Simulation summary

According to HSE06-D3(BJ)//r²SCAN+rVV10, the reaction O-H* + Hf(OiPr)4 → O-Hf(OiPr)3* + iPrOH (Hf(OiPr)4 = tetraisopropoxohafnium) at a full inhibitor layer of acetic acid (bound by AcOH + OH* → C2H3O2* + H2O; 3.4 per nm²) on a-SiO2 (4.1 OH/nm²) (1.45 nm² cell) (remark: not checked against measurements; one patch of a glass that a learned potential made; the slab has a lower form) has a ΔE_rxn (separated reactants → adsorbed products) of -0.98 eV. According to ωB97X-D3(BJ), gaseous AlMe(OMe)⁻ (singlet, anion of: methoxo(methyl)aluminium) has a distance between the central Al atom and a coordinating C atom of 2.041 angstrom, a d(Al–O) of 1.792 angstrom and a ∠C–Al–O of 97 °. At the TASK level, interstitial H near the interface of Si3N4 on Si(001) (0.5 Å into the Si from interface 1, bonded to 1 N at charge +1, bonded to 2 Si at charge -1) (remark: one site in one model; shallow levels aren't counted) shows an energetically favored charge state with EF at the VBM of silicon of 1 e and a stable charge q with the Fermi energy at the bottom of the Si conduction band of -1 e. According to DFT (PBEsol), the band of the rock of NH2 bonded to Hf and Si (mixed with the twist of NH2 bonded to Hf and Si; one mode per cell) at the reacting site before the step N-HfCl3* + NH3 → N-HfCl2(NH2)* + HCl (earlier: HfCl4 binds at N-H and loses Cl as HCl) on β-Si3N4(0001) surface terminated with 6.0 NH2 and 6.0 NH per nm² (1.5 nm² cell) (remark: not checked against measurements; less sure, as it couples to atoms that were held) has an IR intensity per cell with the field normal to the surface of 15 km/mol. At the DFT (PBEsol) level, the band of the Ge-Cl stretch of Cl bonded to Ge (one mode per cell) at the reacting site before the step H* + Cl* → HCl(g) (at neighbouring atoms of two dimers in one row (Si-H and Ge-Cl)) on otherwise clean Si(001)-2×1 (2.4 nm² cell) shows a mean length of the bonds involved in the stretch of 2.200 angstrom. According to dielectric-dependent range-separated hybrid r²SCAN, Ru_Mo+V_S defect complex in free-standing 2H-MoS2 single layer (remark: such values missed their lab check) has an ε(+/0) − Ev of 0.74 eV, an Ec − ε(+/0) of 2.01 eV, a CTL (+1/0) w.r.t. vacuum of -5.92 eV, an ε(0/-) − Ev of 2.16 eV, an Ec − ε(0/-) of 0.60 eV and a CTL (0/-1) w.r.t. vacuum of -4.50 eV. At the r2SCAN meta-GGA level, an O atom (bonded to 1 In and 2 Ga at 1.85 to 2.26 Å) in amorphous InGaZnO4 of low density (5.53 g/cm³) (defect-free, quenched sample 6) (remark: such values missed their lab check; a learned potential made the glass) shows a ¹⁷O quadrupolar coupling constant C_Q of 5.63 MHz and an EFG asymmetry parameter η of 0.38. According to r²SCAN+rVV10, tetragonal (P42/nmc) Hf0.5Zr0.5O2 with In on 3.12% of the cation sites and Ta on 3.12% of the cation sites (stress-free, one quasi-random Hf15Zr15InTaO64 cell) (remark: not checked against measurements) has a pseudocubic short-axis length of 5.064 angstrom, an intermediate pseudo-cubic cell parameter of 5.065 angstrom and a largest pseudocubic lattice parameter of 5.200 angstrom. At the DFT (PBEsol) level, Al on C's site in C in Fd-3m (charge +1, 2 unpaired electrons) (remark: rough, as its spin state depends on the k-points) shows a smallest eigenvalue of the on-site force-constant matrix of Al of 29.2 eV/Å², an intermediate principal on-site spring constant k_mid of aluminum of 29.2 eV/Å² and an Al self-force constant along the stiffest principal axis of 40.4 eV/Å². According to detailed balance with unit sticking on RPBE//rev-vdW-DF2, AlF adsorbed on the W(110) surface (remark: the same calculation in rev-vdW-DF2 missed its lab check on binding energies) has a common logarithm of the desorption rate coefficient k_des in s⁻¹ at 200 °C of -9.3, a common logarithm of the desorption rate coefficient k_des in s⁻¹ at 300 °C of -5.0 and a common logarithm of the desorption rate coefficient k_des in s⁻¹ at 400 °C of -2.0. According to r²SCAN+rVV10//rev-vdW-DF2, breakdown of CCHO already adsorbed on ruthenium (0001) into HCO* and adsorbed C (remark: the same calculation in rev-vdW-DF2 missed its lab check) has a transition-state energy relative to the adsorbed reactant of 0.52 eV. According to r2SCAN meta-GGA, a Bi atom occupying a Hf lattice site in monoclinic hafnium oxide in P21/c, monoclinic (net spin 1 μB at charge 0 and 0 μB at charge -1) (remark: one charge is never the lowest (negative U)) has a mass-weighted lattice relaxation ΔQ between the 0 and -1 charge states of 1.34 amu^½ Å and a max. atomic displacement, 0/-1 of 0.10 angstrom. According to ωB97M-V//PBE0-D3(BJ), the gas-phase reaction Ga(NEtMe)3 + HF → GaF(NEtMe)2 + HNEtMe (remark: not checked against measurements; the reactants first form a complex; the barrier from the reactants' complex may be much higher) has an enthalpy of activation at 298 K (one step, relative to separated reactants) of -47.3 kJ mol⁻¹, a one-step free-energy barrier at T = 298 K and p = 1 bar, measured from the isolated reactants of -3 kJ mol⁻¹, a one-step free-energy barrier at T = 500 K and p = 1 bar, measured from the isolated reactants of 29 kJ mol⁻¹ and a one-step free-energy barrier at T = 700 K and p = 1 bar, measured from the isolated reactants of 62 kJ mol⁻¹. According to HSE06 on r²SCAN geometries, an O atom (neighbours Ga at 1.82 Å (which has 4 O), Ga at 1.86 Å (5 O), Ga at 2.29 Å (5 O); 2.46 Å from the defect) at an O vacancy (charge +1; the missing O was bonded to 3 Ga; nearest metals Ga at 1.7 Å, Ga at 2.0 Å, Ga at 2.8 Å, Ga at 3.1 Å and Ga at 3.4 Å) in amorphous Ga2O3 (remark: a learned potential made the glass; it may ionize in a larger cell; this form is never the stable one in HSE06) has a Ns↑ − Ns↓ in the atom's PAW sphere of 0.008 electrons and an α minus β p-electron population in the atom's PAW sphere of 0.036 electrons. According to r²SCAN-D4//ωB97X-D3(BJ), gaseous PtF6 (name: platinum hexafluoride) (remark: not checked against measurements; includes a large, rough spin-orbit shift) has a vertical ionization potential of 12.86 eV. At the r²SCAN with HSE06 band edges level, a P atom occupying a N lattice site in orthorhombic disilicon dinitride oxide (Si2ON2) in Cmc21, orthorhombic (in the growth that favours it most, with chemical potentials relative to the elements of -0.11 eV for P and -2.11 eV for N) (remark: not converged with the cell's size; not checked against measurements) shows an E_f(q = +1, EF = E_VBM) of 1.27 eV, an E_f(q = 0, EF = E_VBM) of 2.20 eV, an E_f(q = -1, EF = E_VBM) of 8.37 eV, an E_f(q = -2, EF = E_VBM) of 13.79 eV and a defect formation enthalpy with the Fermi energy at midgap of 2.20 eV. At the DD-r²SCAN level, Sc on Ga's site in wurtzite GaN in P63mc (in its lowest form at each charge) (remark: not checked against measurements) shows a relaxation volume of the defect with charge 0 of 5.7 Å³, a formation energy sensitivity to equibiaxial tensile strain in the (001) plane for the defect with charge 0, ∂E_form/∂ε of -143 meV/% and a slope of defect formation energy vs. axial tensile strain, uniaxial stress in the [100] direction, q = 0 of -48 meV/%. At the B2GP-PLYP-D3(BJ)//ωB97X-D3(BJ) level, the gas-phase ion-pair formation e⁻ + GeF4(NMe3) → GeF4⁻ + NMe3⁺ + e⁻ (remark: not checked against measurements) shows a 0 K thermochemical threshold energy of 7.34 eV. According to DFT (PBEsol), the Σ59 (7-13)[11-2] symmetric tilt grain boundary in rock-salt TiC (remark: not checked against measurements) has an ideal work of separation of 3.20 J/m². According to r²SCAN ΔSCF on r²SCAN+rVV10 geometries, a surface Cu atom (bonded to 9 Cu, and to Ge of the adsorbate; level with the adsorbate-free surface's top heavy atom; one of 3 alike) beside reacted GeCl2 (split into Ge (on Cu) and 2 × Cl (on Cu)) on bare Cu(111) (coverage 1.14 per nm²) (remark: its lab check passed, but had no case like this; other products may be lower) has a Cu 2p3/2 BE (vs. EF, one-point calibration to experiment) of 932.94 eV, a Cu 2p3/2 relative binding energy (substrate line set to zero) of 0.14 eV, a Cu 2p3/2 CLS in the initial-state approximation, relative to the substrate peak of 0.24 eV and a final-state term of ΔEB(Cu 2p3/2) relative to the substrate peak of -0.10 eV. According to HSE06 hybrid DFT, an Al interstitial in cubic boron arsenide (charge +1) (remark: rough, as its electronic state depends on the k-points; the force constants are rough) has a smallest eigenvalue of the on-site force-constant matrix of Al of 14.8 eV/Å², an intermediate principal on-site spring constant k_mid of aluminum of 14.8 eV/Å² and an Al self-force constant along the stiffest principal axis of 16.3 eV/Å². At the r²SCAN+rVV10 level, MeOH adsorbed on fluorinated α-Al2O3(0001), with 15.3 bridging F per nm² (coverage 0.73 per nm², intact) (remark: not checked against measurements) shows an E_ads (negative for stable adsorption) of -0.25 eV. At the binary-encounter-Bethe (BEB) theory on Hartree-Fock orbitals with an ωB97M-V threshold level, gaseous Ru(NH2)2 (name: diamidoruthenium) (remark: not checked against measurements; Hartree-Fock's electronic state may differ from DFT's; a ground state's spin is unsure) shows an electron-impact TICS at 8 eV of 0.0524 Å², an electron-impact TICS at 10 eV of 0.303 Å², an electron-impact TICS at 12 eV of 1.04 Å², an electron-impact TICS at 15 eV of 2.42 Å², an electron-impact TICS at 20 eV of 4.74 Å² and an electron-impact TICS at 30 eV of 7.88 Å². At the transition-state theory on r²SCAN+rVV10 level, the reaction [C4H12NSi]H* + MoO2Cl2 → [C4H12NSi]MoO2Cl* + HCl at a full inhibitor layer of bis(dimethylamino)dimethylsilane (bound by SiMe2(NMe2)2 + 2 H* → SiC4H13N* + C2H7N; 2.0 per nm²) on native oxide of tungsten, modeled as amorphous WO3 with 4.1 OH per nm² (1.46 nm² cell, gas at 10 Pa) (remark: not checked against measurements; a product has no bond to the surface, and might desorb; from a constrained structure, not a true saddle; one patch of a glass that a learned potential made; other bonds change too; the reference layer relaxed to a lower form; with estimated vibrations) shows a log10 of the back-reaction rate constant in s⁻¹ at 400 °C of 9.0. According to r²SCAN+rVV10, beryllium-doped tetragonal HfO2 (space group P42/nmc) with Be on 3.12% of its cation sites and compensating vacancies on 1.56% of its O sites (clamped to the polar phase's (111) plane at +2% biaxial strain, in its own lowest orientation, one quasi-random Hf31BeO63 cell) (remark: this method missed its lab check; the tetragonal cell is distorted, and is tetragonal only on average) has a one third of the trace of the static dielectric tensor at fixed strain of 27.4, an out-of-plane static dielectric constant (constant strain, fourfold axis ~55° from the surface normal) of 24.0, a lowest principal clamped static permittivity ε^S of 20.1, an intermediate principal low-frequency dielectric constant at constant strain, ionic plus electronic of 27.6 and a greatest principal value of the static relative permittivity tensor at zero strain change of 34.5. According to optB88-vdW//rev-vdW-DF2, the reaction H2* → 2 H* on Ir(111) precovered with 1.2 (MeCp) per nm² (1.61 nm² cell) (remark: the same calculation in rev-vdW-DF2 missed its lab check on clean surfaces' barriers; a stray imaginary mode, so a lower structure may lie near; the saddle is mainly another motion than the bond's breaking) has a transition-state energy relative to the adsorbed reactant of 0.16 eV, a reverse reaction barrier with respect to separately adsorbed products of 0.84 eV and an apparent activation energy relative to the gas-phase reactant of 0.06 eV. At the r²SCAN+rVV10 level, an unsupported 6-cation-layer ZrO2 (001) slab cleaved from the tetragonal P42/nmc phase (indexed on a 3.6 × 3.6 × 5.2 Å cell, with 1 NH3 taken up on each face per 26 Å² cell) (remark: not checked against measurements; the film left that phase as it relaxed, and what it became depends on the search; sensitive to the arrangement of H) shows an average bond distance in metal layer 1 counting from the face with the higher vacuum energy of 2.135 angstrom, an average bond distance in metal layer 2 counting from the face with the higher vacuum energy of 2.142 angstrom, an average bond distance in metal layer 3 counting from the face with the higher vacuum energy of 2.146 angstrom, an average bond distance in metal layer 4 counting from the face with the higher vacuum energy of 2.147 angstrom, an average bond distance in metal layer 5 counting from the face with the higher vacuum energy of 2.140 angstrom and an average bond distance in metal layer 6 counting from the face with the higher vacuum energy of 2.131 angstrom. At the HSE06 hybrid DFT level, YCuSi in P63/mmc (r2SCAN structure) shows an average carrier speed at the Fermi level of 5.26 ×10⁵ m/s. At the PBEsol on r²SCAN geometries level, Ru on Ti's site at the coherent twin boundary through the cations on (111) in TiN in Fm-3m (remark: not checked against measurements) shows a segregation energy at the site closest to the fault plane (negative = bound) of -0.122 eV. According to DD-PBE0, vacant O site in amorphous Ga–Zn oxide (Ga:Zn = 1:5) (150-atom sample no. 1, Fermi level at the conduction band minimum, against ½O2) (remark: a learned potential made the glass; not checked against measurements; corrected for the glass's own relaxation) has a site-minimum formation energy, charge +2 of 3.79 eV.